DFT results

1. amorphous Al2O3 with 7.2 OH/nm², MoO2Cl2 adsorbed on a full inhibitor layer of bis(dimethylamino)dimethylsilane (bound by SiMe2(NMe2)2 + H* → SiC4H12N* + C2H7N; 1.8 per nm²), surface cell area 1.11 nm²: transition-state theory on optB88-vdW//r2SCAN+rVV10 (remark: not checked against measurements; one patch of a glass that a learned potential made; the slab has a lower form; with estimated vibrations) Arrhenius activation energy of molecular desorption at 400 °C 1.44 eV, log10(k_des/s⁻¹) for molecular desorption at 250 °C 3.9, log10(k_des/s⁻¹) for molecular desorption at 400 °C 7.0, log10(k_des/s⁻¹) for molecular desorption at 550 °C 9.0
2. Ru(0001) (clean surface), MoCl5 adsorbed on a full inhibitor layer of ethanol (bound by EtOH → C2H5O* + ½ H2; 5.7 per nm²), less one molecule per cell,, surface cell area 1.57 nm²: transition-state theory on rev-vdW-DF2//r2SCAN+rVV10 (remark: not checked against measurements; the inhibitors move aside, over an unknown barrier; with estimated vibrations) Arrhenius activation energy of molecular desorption at 400 °C 4.07 eV, log10(k_des/s⁻¹) for molecular desorption at 250 °C -20.6, log10(k_des/s⁻¹) for molecular desorption at 400 °C -11.9, log10(k_des/s⁻¹) for molecular desorption at 550 °C -6.3
3. amorphous SiO2 with a methylated surface, used as a model of SiOCH, having 2.8 Si-CH3 and 1.4 OH per square nanometer, H2O adsorbed on a full inhibitor layer of acetic acid (bound by AcOH + OH* → C2H3O2* + H2O; 0.7 per nm²), surface cell area 1.45 nm²: transition-state theory on HSE06-D3(BJ)//r2SCAN+rVV10 (remark: r2SCAN+rVV10 missed its lab check on layers' densities and losses; one patch of a glass that a learned potential made; the slab may have a lower form) Arrhenius activation energy of molecular desorption at 250 °C 0.39 eV, log10(k_des/s⁻¹) for molecular desorption at 150 °C 10.5, log10(k_des/s⁻¹) for molecular desorption at 250 °C 11.4, log10(k_des/s⁻¹) for molecular desorption at 350 °C 12.0, log10(k_des/s⁻¹) for molecular desorption at 450 °C 12.4
4. amorphous HfO2 with 6.7 OH/nm², (tert-butyl)phosphine adsorbed, surface cell area 1.19 nm²: transition-state theory on r2SCAN+rVV10 (remark: not checked against measurements; one patch of a glass that a learned potential made) Arrhenius activation energy of molecular desorption at 250 °C 0.89 eV, log10 of the prefactor of molecular desorption in s⁻¹ at 250 °C 17.0, log10(k_des/s⁻¹) for molecular desorption at 150 °C 6.3, log10(k_des/s⁻¹) for molecular desorption at 250 °C 8.4, log10(k_des/s⁻¹) for molecular desorption at 350 °C 9.7, log10(k_des/s⁻¹) for molecular desorption at 450 °C 10.7